{"formula": "ScPd2Pb(111) surface", "sg": "Fm-3m, No. 225", "xc": "DFT-r2SCAN", "specific surface energy [J/m²]": 1.20}
{"formula": "MnCu3", "sg": "Pm-3m, No. 221", "xc": "DFT-r2SCAN", "B_0 [GPa]": 136}